Calculated properties

r2SCAN meta-GGA run on Ru-Al compound RuAl (Pm-3m, cubic), substitutional chromium on the aluminum site (Cr_Al) (remark: not checked against measurements; it's magnetic in only some functionals; its electronic state is unsure) finished: defect formation energy relative to the lowest-energy Cr site at the Ru-rich limit where a native defect becomes spontaneous = 0.00 eV, defect formation energy relative to the lowest-energy Cr site at the Al-rich limit where a native defect becomes spontaneous = 0.68 eV, formation energy relative to the most stable Cr site, at the midpoint of the chemical potential range = 0.00 eV
RPBE run on Al3Sc (Pm-3m), Cr on Sc's site (remark: not checked against measurements) finished: defect formation energy relative to the lowest-energy Cr site at the Al-rich limit where a native defect becomes spontaneous = 0.00 eV, defect formation energy relative to the lowest-energy Cr site at the Sc-rich limit where a native defect becomes spontaneous = 1.78 eV, formation energy relative to the most stable Cr site, at the midpoint of the chemical potential range = 0.30 eV